We ran optB88-vdW//rev-vdW-DF2 on the reaction CO2* → CO* + O* on Ir(211) precovered with 7.3 CO per nm² (1.09 nm² cell) (remark: the same calculation in rev-vdW-DF2 missed its lab check on clean surfaces' barriers; the layer rearranges into a lower form than its reference; the layer has a lower arrangement that the search missed; the barrier may be too high, as the path starts above the reactants' lowest state; counts from the reactant's rearranged layer) and found that its transition-state energy relative to the adsorbed reactant is 0.85 eV.